First-principles data

We ran r2SCAN meta-GGA on Ga2Au in Fm-3m, #225 (+1.5% axial strain in the [001] direction) and found that its resistivity–mean free path product in the basal plane is 10.97 10⁻¹⁶ Ω m², its ρλ figure of merit for c-axis transport is 9.766 10⁻¹⁶ Ω m², its strain energy is 0.539 meV per atom and its uniaxial stress (+ tensile, − compressive) is 0.677 GPa. We ran PET-OMat-S (machine-learned potential) on Al3NiPtCo in P4mm, #99 and found that its lowest optical phonon frequency at Γ (imaginary shown as negative) is 76.43 cm⁻¹. When HfV3CN3 in P4mm, #99 (in the Ti3HfCN3 lattice) is calculated with r2SCAN meta-GGA (remark: doubtful), the electronic DOS in a window of about ±0.2 eV centered on the Fermi energy is 0.458 states/eV per atom, the spin polarization near the Fermi level is 38.05 % and the highest spin moment of any atom is 1.671 μ_B. When MoSb in P-6m2, #187 is calculated with WC, the electronic DOS in a window of about ±0.2 eV centered on the Fermi energy is 0.487 states/eV per atom and the Fermi velocity averaged over the Fermi surface is 5.197 10⁵ m/s.